At the r2SCAN+rVV10 level, orthorhombic ThCrBa<sub>2</sub>Te<sub>7</sub> (Pnma, #62) shows an electrons per atom (filled shells, Ba 5p) of 6.0, a band centre from the Fermi level (filled shells, Ba 5p) of -13.61 eV, an electrons per atom (filled shells, Cr 3d) of 4.8, a band centre from the Fermi level (filled shells, Cr 3d) of -2.66 eV, an electrons per atom (filled shells, Th 6d) of 2.6 and an electrons per atom (filled shells, Th 5f) of 0.6. According to r2SCAN+rVV10, rhombohedral Ra<sub>2</sub>SbI (R-3m, #166) has an electrons per atom (filled shells, Sb 5s) of 1.8, a band centre from the valence band top (filled shells, Sb 5s) of -7.16 eV, an electrons per atom (filled shells, Sb 5p) of 5.0, a band centre from the valence band top (filled shells, Sb 5p) of -0.38 eV, an electrons per atom (filled shells, I 5p) of 5.8 and a band centre from the valence band top (filled shells, I 5p) of -3.66 eV. At the r2SCAN meta-GGA level, monoclinic IrEu<sub>2</sub>CaO<sub>6</sub> (P2<sub>1</sub>/c, #14) shows an electrons per atom (filled shells, O 2p) of 4.9 and a band centre from the Fermi level (filled shells, O 2p) of -3.73 eV. According to r2SCAN+U, LiTl2UCl6 (P21/c) has an electrons per atom (filled shells, Cl 3p) of 5.5 and a band centre from the valence band top (filled shells, Cl 3p) of -4.11 eV. At the r2SCAN meta-GGA level, Chevrel phase Mo<sub>6</sub>LuS<sub>8</sub> shows an electrons per atom (filled shells, Lu 5d) of 1.7, an electrons per atom (filled shells, Lu 4f) of 14, a band centre from the Fermi level (filled shells, Lu 4f) of -5.93 eV, an electrons per atom (filled shells, Mo 4d) of 5.2, a band centre from the Fermi level (filled shells, Mo 4d) of -2.65 eV and an electrons per atom (filled shells, S 3p) of 4.5. According to r2SCAN meta-GGA, monoclinic TaAlBaO<sub>5</sub> (C2/c, #15) has an electrons per atom (filled shells, Ba 5p) of 5.9, a band centre from the valence band top (filled shells, Ba 5p) of -9.83 eV, an electrons per atom (filled shells, Al 3p) of 0.7, a band centre from the valence band top (filled shells, Al 3p) of -3.06 eV, an electrons per atom (filled shells, Ta 5d) of 2.3 and a band centre from the valence band top (filled shells, Ta 5d) of -3.48 eV. At the r2SCAN+rVV10 level, trigonal Ra<sub>2</sub>H<sub>2</sub>S (P-3m1, #164) shows an electrons per atom (filled shells, H 1s) of 1.7, a band centre from the valence band top (filled shells, H 1s) of -0.81 eV, an electrons per atom (filled shells, S 3p) of 5.5 and a band centre from the valence band top (filled shells, S 3p) of -0.65 eV. According to r2SCAN+rVV10, orthorhombic SnLa<sub>2</sub>Se<sub>5</sub> (Pbam, #55) has an electrons per atom (filled shells, Se 4p) of 4.5 and a band centre from the Fermi level (filled shells, Se 4p) of -2.75 eV. At the r2SCAN+U+rVV10 level, orthorhombic MnTl<sub>5</sub>Cl<sub>8</sub> (Cmmm, #65) shows an electrons per atom (filled shells, Tl 6s) of 1.9, a band centre from the valence band top (filled shells, Tl 6s) of -3.47 eV, an electrons per atom (filled shells, Tl 6p) of 0.7, an electrons per atom (filled shells, Mn 3d) of 5.0, a band centre from the valence band top (filled shells, Mn 3d) of -4.40 eV and an electrons per atom (filled shells, Cl 3p) of 5.5. At the r2SCAN+rVV10 level, triclinic C<sub>12</sub>H<sub>12</sub>AuClF<sub>6</sub>N<sub>3</sub>P (P-1, #2) shows an electrons per atom (filled shells, C 2p) of 2.7, a band centre from the valence band top (filled shells, C 2p) of -5.34 eV, an electrons per atom (filled shells, P 3p) of 0.8, a band centre from the valence band top (filled shells, P 3p) of -8.04 eV, an electrons per atom (filled shells, Cl 3p) of 5.5 and a band centre from the valence band top (filled shells, Cl 3p) of -2.03 eV. According to r2SCAN meta-GGA, orthorhombic Fe<sub>2</sub>ScGe<sub>2</sub> (Pbcm, #57) has an electrons per atom (filled shells, Ge 4p) of 3.1 and a band centre from the valence band top (filled shells, Ge 4p) of -3.86 eV. According to r2SCAN+rVV10, C8H7Cl2NO (P21/c) has an electrons per atom (filled shells, C 2p) of 2.7, a band centre from the valence band top (filled shells, C 2p) of -5.00 eV, an electrons per atom (filled shells, H 1s) of 0.6, a band centre from the valence band top (filled shells, H 1s) of -5.67 eV, an electrons per atom (filled shells, O 2p) of 4.7 and a band centre from the valence band top (filled shells, O 2p) of -3.07 eV. According to r2SCAN meta-GGA, monoclinic Bi<sub>2</sub>Ti<sub>3</sub>Hf<sub>2</sub> (C2/m, #12) has an electrons per atom (filled shells, Hf 5d) of 3.1, a band centre from the Fermi level (filled shells, Hf 5d) of -1.78 eV, an electrons per atom (filled shells, Ti 3d) of 2.9, a band centre from the Fermi level (filled shells, Ti 3d) of -1.39 eV, an electrons per atom (filled shells, Bi 6s) of 1.6 and a band centre from the Fermi level (filled shells, Bi 6s) of -11.90 eV. At the r2SCAN+rVV10 level, triclinic C<sub>3</sub>H<sub>11</sub>NO<sub>7</sub>P<sub>2</sub>Zn (P-1, #2) shows an electrons per atom (filled shells, C 2p) of 3.2, a band centre from the valence band top (filled shells, C 2p) of -4.36 eV, an electrons per atom (filled shells, P 3p) of 1.3, a band centre from the valence band top (filled shells, P 3p) of -4.83 eV, an electrons per atom (filled shells, O 2p) of 5.1 and a band centre from the valence band top (filled shells, O 2p) of -2.69 eV. According to r2SCAN+rVV10, C19H17ClO (P21) has an electrons per atom (filled shells, Cl 3p) of 5.1 and a band centre from the valence band top (filled shells, Cl 3p) of -3.44 eV. At the r2SCAN+rVV10 level, Ag3Br5 (P-1) shows an electrons per atom (filled shells, Ag 4d) of 9.9, a band centre from the valence band top (filled shells, Ag 4d) of -2.62 eV, an electrons per atom (filled shells, Br 4p) of 5.3 and a band centre from the valence band top (filled shells, Br 4p) of -2.79 eV. At the r2SCAN+rVV10 level, orthorhombic Li<sub>2</sub>PoO<sub>3</sub> (Cmme, #67) shows an electrons per atom (filled shells, Po 6p) of 1.9, a band centre from the valence band top (filled shells, Po 6p) of -3.83 eV, an electrons per atom (filled shells, O 2p) of 5.2 and a band centre from the valence band top (filled shells, O 2p) of -1.89 eV. According to r2SCAN meta-GGA, monoclinic Zn<sub>3</sub>AuSc<sub>6</sub> (P2<sub>1</sub>/m, #11) has an electrons per atom (filled shells, Sc 3d) of 2.0, a band centre from the Fermi level (filled shells, Sc 3d) of -1.37 eV, an electrons per atom (filled shells, Au 5d) of 9.5, a band centre from the Fermi level (filled shells, Au 5d) of -5.32 eV, an electrons per atom (filled shells, Zn 3d) of 9.9 and a band centre from the Fermi level (filled shells, Zn 3d) of -7.18 eV. At the r2SCAN+rVV10 level, LaScTe2 (R3m) shows an electrons per atom (filled shells, La 5d) of 2.3, a band centre from the Fermi level (filled shells, La 5d) of -2.72 eV, an electrons per atom (filled shells, La 4f) of 0.2, a band centre from the Fermi level (filled shells, La 4f) of -2.40 eV, an electrons per atom (filled shells, Sc 3d) of 1.9 and a band centre from the Fermi level (filled shells, Sc 3d) of -2.87 eV. According to r2SCAN meta-GGA, monoclinic Ag<sub>3</sub>YP<sub>2</sub>S<sub>8</sub> (C2/c, #15) has an electrons per atom (filled shells, Ag 4d) of 9.9, a band centre from the valence band top (filled shells, Ag 4d) of -3.06 eV, an electrons per atom (filled shells, Y 4d) of 1.7, an electrons per atom (filled shells, P 3p) of 2.8, an electrons per atom (filled shells, S 3p) of 4.6 and a band centre from the valence band top (filled shells, S 3p) of -2.92 eV. At the r2SCAN+U level, monoclinic Sn<sub>2</sub>Fe<sub>6</sub>Ca<sub>3</sub>O<sub>16</sub> (Pm, #6) shows an electrons per atom (filled shells, O 2p) of 5.2 and a band centre from the valence band top (filled shells, O 2p) of -3.15 eV. According to r2SCAN meta-GGA, orthorhombic Au<sub>5</sub>Pt<sub>3</sub> (Cmmm, #65) has an electrons per atom (filled shells, Pt 5d) of 9.2, a band centre from the Fermi level (filled shells, Pt 5d) of -2.47 eV, an electrons per atom (filled shells, Au 5d) of 9.7 and a band centre from the Fermi level (filled shells, Au 5d) of -4.21 eV. According to r2SCAN+rVV10, C24H37AuCl4O10 (P-1) has an electrons per atom (filled shells, Au 5d) of 9.0, a band centre from the valence band top (filled shells, Au 5d) of -5.10 eV, an electrons per atom (filled shells, H 1s) of 0.7, a band centre from the valence band top (filled shells, H 1s) of -6.16 eV, an electrons per atom (filled shells, C 2p) of 2.8 and a band centre from the valence band top (filled shells, C 2p) of -5.60 eV. According to r2SCAN meta-GGA, Cu4TeSeS2 (I-4) has an electrons per atom (filled shells, Cu 3d) of 9.6, a band centre from the Fermi level (filled shells, Cu 3d) of -2.73 eV, an electrons per atom (filled shells, Te 5s) of 1.8, a band centre from the Fermi level (filled shells, Te 5s) of -11.43 eV, an electrons per atom (filled shells, Te 5p) of 4.4 and a band centre from the Fermi level (filled shells, Te 5p) of -2.87 eV. According to r2SCAN+rVV10, LaIrSb2 (Cmmm) has an electrons per atom (filled shells, La 5d) of 2.1, a band centre from the Fermi level (filled shells, La 5d) of -3.26 eV, an electrons per atom (filled shells, La 4f) of 0.2, a band centre from the Fermi level (filled shells, La 4f) of -2.24 eV, an electrons per atom (filled shells, Ir 5d) of 8.2 and a band centre from the Fermi level (filled shells, Ir 5d) of -3.06 eV. At the r2SCAN meta-GGA level, orthorhombic InSc<sub>3</sub>O (Cmcm, #63) shows an electrons per atom (filled shells, Sc 3d) of 1.8, a band centre from the Fermi level (filled shells, Sc 3d) of -1.72 eV, an electrons per atom (filled shells, In 5s) of 1.2, a band centre from the Fermi level (filled shells, In 5s) of -6.00 eV, an electrons per atom (filled shells, In 5p) of 2.7 and a band centre from the Fermi level (filled shells, In 5p) of -2.01 eV. At the r2SCAN meta-GGA level, Ca6Au5Sb (Immm) shows an electrons per atom (filled shells, Au 5d) of 9.9, a band centre from the Fermi level (filled shells, Au 5d) of -4.62 eV, an electrons per atom (filled shells, Sb 5s) of 1.8, a band centre from the Fermi level (filled shells, Sb 5s) of -9.45 eV, an electrons per atom (filled shells, Sb 5p) of 4.8 and a band centre from the Fermi level (filled shells, Sb 5p) of -2.37 eV. According to r2SCAN+U, trigonal MoWScO<sub>6</sub> (P-31c, #163) has an electrons per atom (filled shells, Sc 3d) of 1.2, a band centre from the valence band top (filled shells, Sc 3d) of -3.98 eV, an electrons per atom (filled shells, W 5d) of 3.0, a band centre from the valence band top (filled shells, W 5d) of -5.42 eV, an electrons per atom (filled shells, Mo 4d) of 4.0 and a band centre from the valence band top (filled shells, Mo 4d) of -2.50 eV. According to r2SCAN+U, monoclinic CrSO<sub>4</sub>·3H<sub>2</sub>O (Cc, #9) has an electrons per atom (filled shells, Cr 3d) of 4.4, a band centre from the valence band top (filled shells, Cr 3d) of -1.60 eV, an electrons per atom (filled shells, H 1s) of 0.4, a band centre from the valence band top (filled shells, H 1s) of -9.73 eV, an electrons per atom (filled shells, S 3p) of 1.2 and a band centre from the valence band top (filled shells, S 3p) of -8.53 eV. At the r2SCAN meta-GGA level, tetragonal InPt<sub>6</sub>Pd (P4/mmm, #123) shows an electrons per atom (filled shells, In 5p) of 2.1 and a band centre from the Fermi level (filled shells, In 5p) of -4.83 eV. According to r2SCAN meta-GGA, orthorhombic AlPt<sub>3</sub>Mg<sub>3</sub> (Cmmm, #65) has an electrons per atom (filled shells, Pt 5d) of 9.3, a band centre from the Fermi level (filled shells, Pt 5d) of -3.78 eV, an electrons per atom (filled shells, Al 3p) of 2.6 and a band centre from the Fermi level (filled shells, Al 3p) of -3.88 eV. At the r2SCAN+rVV10 level, orthorhombic AgNaK<sub>2</sub>Cl<sub>4</sub> (Imma, #74) shows an electrons per atom (filled shells, K 3p) of 6.0, a band centre from the valence band top (filled shells, K 3p) of -12.24 eV, an electrons per atom (filled shells, Ag 4d) of 9.9, a band centre from the valence band top (filled shells, Ag 4d) of -1.40 eV, an electrons per atom (filled shells, Cl 3p) of 5.7 and a band centre from the valence band top (filled shells, Cl 3p) of -2.18 eV.